According to MS1, B7P2AsSb4 (space group R3m) (remark: doubtful: it includes the strain energy of another functional's geometry) has an energy of formation of 0.17 eV per atom.
At the HSE06 level, Ir6TiV (space group P-6m2, no. 187) (at 5 GPa) shows a volume of 13.6 Å³ per atom.
According to MACE-MPA-0 (machine-learned potential), LiMgNiPb (space group F-43m, no. 216) has a longitudinal speed of sound in a polycrystal of 3.801 km/s, a transverse speed of sound in a polycrystal of 2.183 km/s and an elastic Debye temperature of 282.7 K.
At the optB86b-vdW level, Co2IrSi4W2 (space group P3m1, no. 156) shows a density of states within about 0.2 eV of the Fermi level of 0.596 states/eV per atom.
According to rev-vdW-DF2, Nb2PtS6 (space group C2/m, no. 12) (biaxial ε_∥ = +2.4%, (001) plane) has a density of states within about 0.2 eV of the Fermi level of 0.145 states/eV per atom, an energy relative to the unstrained cell of 7.065 meV/atom and a mean in-plane stress, positive in tension of 2.555 GPa.
At the LDA level, HfTaSnS6 (space group P3m1) (on the lattice of HfTaSnSe6) shows a density of states within about 0.2 eV of the Fermi level of 0.314 states/eV per atom.
According to r2SCAN, MgHgSeTe (space group Pmm2) (on the lattice of CdHgSeTe) has a lowest optical phonon at the zone centre (negative if imaginary) of 27.18 cm⁻¹.
At the RPA@PBEsol level, Al3CoRu2 (space group P4/mmm, no. 123) (remark: doubtful: it includes the strain energy of another functional's geometry) shows an energy of formation of -0.59 eV per atom.
At the PBEsol level, Mo4NbW2 (space group C2/m, no. 12) (-1.6% axial strain in the [001] direction) (remark: doubtful) shows an energy relative to the unstrained cell of 4.219 meV/atom.
At the GW (G₀W₀@r²SCAN) level, Pb2S2SeZn (space group Cmc2_1, no. 36) shows a calculated band gap of 1.53 eV.
At the r2SCAN level, tetragonal O4SrW shows a lattice constant a of 5.446 Å, a lattice constant c of 11.94 Å, a density of 6.294 g/cm³, a mean distance to the nearest neighbour of 1.927 Å, a shortest distance from Sr to its first shell of neighbours of 2.580 Å and a longest distance from Sr to its first shell of neighbours of 2.617 Å. When it is measured, a = 5.411, c = 11.924 Å (tetragonal) and the density is 6.35 g/cm³ (scheelite, calculated from X-ray cell).
At the r2SCAN level, NiO3Pb (space group Pm-3m, no. 221) shows a volume of 10.8 Å³ per atom.